First-principles data

r2SCAN run on C14 zirconium dialuminide (space group P63/mmc, no. 194) finished: L* (CIELAB colour) = 78, color coordinate a* = 0.00, color parameter b* = 0.00, CIELAB chroma = 1
r2SCAN run on Ti3Ta2NbC6 (space group C2/m, no. 12) finished: L* (CIELAB colour) = 64, color coordinate a* = 2, color parameter b* = -9, CIELAB chroma = 9
r2SCAN run on Ni6Sb (space group R-3m, no. 166) finished: L* (CIELAB colour) = 79, color coordinate a* = 0.00, color parameter b* = 3, CIELAB chroma = 3
r2SCAN run on Y2Pd7Al12 (space group P-6) finished: L* (CIELAB colour) = 77, color coordinate a* = 2, color parameter b* = 2, CIELAB chroma = 3
r2SCAN run on BaMgGaSn2 (space group I-4m2, no. 119) finished: L* (CIELAB colour) = 80, color coordinate a* = -1, color parameter b* = 2, CIELAB chroma = 2
r2SCAN run on MoMnGaC (space group P63mc, no. 186) finished: L* (CIELAB colour) = 77, color coordinate a* = 1, color parameter b* = 3, CIELAB chroma = 3
r2SCAN run on Rh6PtAl (space group C2/m, no. 12) finished: L* (CIELAB colour) = 90, color coordinate a* = 1, color parameter b* = 3, CIELAB chroma = 3
r2SCAN run on HfZrC2 (space group P4/mmm, no. 123) finished: L* (CIELAB colour) = 72, color coordinate a* = 1, color parameter b* = 5, CIELAB chroma = 5
r2SCAN run on Ti3NbN4 (space group Pm-3m, no. 221) finished: L* (CIELAB colour) = 92, color coordinate a* = -3, color parameter b* = 25, CIELAB chroma = 25
r2SCAN run on YbIr (space group Pm-3m) finished: L* (CIELAB colour) = 80, color coordinate a* = 1, color parameter b* = 11, CIELAB chroma = 11
r2SCAN run on Tl2Ra3O6 (space group I4/mmm, no. 139) finished: L* (CIELAB colour) = 48, color coordinate a* = 1, color parameter b* = 4, CIELAB chroma = 4
r²SCAN+rVV10 run on Sn3Se2S (space group P-3m1) finished: L* (CIELAB colour) = 82, color coordinate a* = 0.00, color parameter b* = -5, CIELAB chroma = 5
r2SCAN run on Pd4Pt4Al (space group I4/mmm, no. 139) finished: L* (CIELAB colour) = 85, color coordinate a* = 0.00, color parameter b* = 4, CIELAB chroma = 4
r²SCAN+rVV10 run on KCuTeSe3 (space group P21/m, no. 11) finished: L* (CIELAB colour) = 72, color coordinate a* = -4, color parameter b* = 1, CIELAB chroma = 4
r2SCAN run on TaW4Mo5 (space group P4/mmm, no. 123) finished: L* (CIELAB colour) = 79, color coordinate a* = 3, color parameter b* = 0.00, CIELAB chroma = 3
r2SCAN run on Cu4Au3Ga2 (space group C2/m, no. 12) finished: L* (CIELAB colour) = 84, color coordinate a* = 4, color parameter b* = 10, CIELAB chroma = 11